Simulation summary

r²SCAN gives Ga at the Σ13 (510)[001] symmetric tilt grain boundary in bcc Mo (substituting on the most open Mo site, one solute atom per 0.76 nm²) (remark: this method missed its lab check) a solute segregation energy, referenced to a substitutional site in bulk Mo (negative values favour segregation) of -0.18 eV.
HSE gives Sb on Si's site with added H near the interface of nitrided SiO2 on the polar faces of 4H-SiC (d = 3.1 Å into 4H-SiC, interface 1, 4H-SiC (0001) (Si face)/nitrided SiO2) (remark: one site in one model; a metastable level; its depth differs with its charge; this method missed its lab check) an Et − Ev (+2/+1), 4H-SiC of 1.17 eV and an Et − Ev (+1/0), 4H-SiC of 1.02 eV.